formula; space group; functional; remark; net magnetic moment μ [μ_B/atom]
rhombohedral Sc4NiPt2; #166; r²SCAN; -; 0.00
orthorhombic La2Cu2Cd; #65; r²SCAN; -; 0.00
Ta2Fe3Ge; P63/mmc; r²SCAN; -; 0.00
Sb2S; P-3m1; rev-vdW-DF2; -; 0.00
cubic HoTl; #221; r²SCAN; 4f moments left out; 0.00
rhombohedral Ge3Te4; #166; HSE06+D3; -; 0.00
cubic MgGa3; #221; r²SCAN; -; 0.00
hexagonal Hf5ZnSb3; #193; r²SCAN; -; 0.00